First-principles data

defect complex of an oxygen vacancy and an added hydrogen atom near the a-Al2O3/a-SiO2 heterointerface (at a depth of 2.1 Å in amorphous Al2O3 from interface 1) was studied in HISS (remark: one site in one model; the passivant doesn't stay bonded at the defect; an unsure charge correction; its depth differs with its charge; the same calculation in HSE06 missed its lab check), where its thermodynamic transition level ε(+3/+1) relative to the valence band maximum of amorphous Al2O3 equals 2.94 eV.
H interstitial close to the Ge(001)/Al2O3 interface (3.9 Å into Ge, measured from interface 1, the upper (001) Ge face in contact with Al2O3, 2 Ge bonds (q = +1), 1 Ge bonds (q = -1)) was studied in HSE06 (remark: one site in one model; a metastable level; this method missed its lab check), where its thermodynamic transition level ε(0/-1) relative to the valence band maximum of amorphous Al2O3 equals 2.57 eV and its E_C − E_t (0/-1, a-Al2O3) equals 2.87 eV.